According to hybrid DFT (HSE06), the (001) facet of Ni2BaS4 (P2_1/m) (top layer half a plane of BaS, then BaS, from the bulk band edges) has an ionization potential of 4.7 eV.

At the r2SCAN with HSE06 band edges level, La_Sr in Sr3BO3P (P6_3/mmc) (site 2b at 0 0 0.25, in the growth that favours it most) (remark: further charges may be stable) shows a formation energy with Fermi level in mid gap of 0.02 eV.

At the r2SCAN+rVV10 level, H5As3O10 (P-1) shows a theoretical layer band gap of 4.51 eV.

According to DFT (r2SCAN), a substitutional boron impurity at the silicon site complexed with a substitutional vanadium impurity at the silicon site in 4H-SiC has a transition level above valence band (0/-1) of 1.45 eV and a transition level above valence band (-1/-2) of 2.25 eV.

At the r2SCAN with HSE06 band edges level, interstitial H in KNaSmTaO5 (P4/nmm) (in the growth that favours it most) shows a formation energy with Fermi level in mid gap of 0.84 eV.

According to r2SCAN with HSE06 band edges, In_Cd in Cd2HgO3 (R-3m) (in equilibrium with the phases into which the crystal would decompose) (remark: further charges may be stable; Its formation energy is below zero at every Fermi level, so either the crystal takes up this defect in bulk, or a competing phase that would limit it isn't listed) has a formation energy with Fermi level at valence band top (charge +1) of -1.42 eV and a formation energy with Fermi level at valence band top (charge 0) of -0.12 eV.

According to DD-RSH-CAM, interstitial Sr in Sr4BiI5 (C2/m) (remark: further charges may be stable) has a transition level above valence band (+2/+1) of 1.83 eV and a transition level below conduction band (+2/+1) of 0.88 eV.

At the DFT (r2SCAN) level, the random-alloy phase of (BaxCa1−x)2CuO3 (x = 0.25) (Immm) shows a mixing energy of 50.1 meV/atom, an interaction parameter of 0.802 eV per shared site, a net spin moment of 0.00 μB/atom, a density of 4.89 g/cm³ and a volume above Vegard's law of 1.0 %.

At the DFT (r2SCAN) level, the interchange of one Al atom and one Zr atom in AlZr3N (Cmcm) (charge: 0) shows an energy to exchange two nearby atoms of 3.31 eV.

According to hybrid DFT (HSE06), the (001) facet of VSnSr2O6 (P2_1/c) (top layer Sr2O2, then 2 O, from the bulk band edges) has an electron affinity of 0.9 eV.

At the DFT (r2SCAN) level, the random-alloy phase of Hf1.25Ti3.75Si4 (P4_12_12) shows a formation energy of -0.8 eV/atom.

According to hybrid DFT (HSE06), the (11-20) facet of ZnS (P3m1) (top layer ZnS, then ZnS, from the bulk band edges) has an ionization potential of 6.8 eV. Experimentally, ZnS (phase not stated) has an ionisation energy of 7.5 eV.